DFT results

Formula, Space group, System, Method, Remark, Result
schafarzikite-type zinc antimonite, -, Ni(Zn) center, DFT-HSE06, -, ε(0/+) − Ev 0.40 eV; donor ionization energy (0/+) 3.22 eV
Ag3BiO3, "I4_1, tetragonal", "Cl(O) center, site multiplicity 8, Wyckoff letter b, coordinates 0.04, 0.28, 0.65", r2SCAN with HSE06 band edges, further charges may be stable, ε(-/+) − Ev 2.01 eV; Ec − ε(-/+) 0.61 eV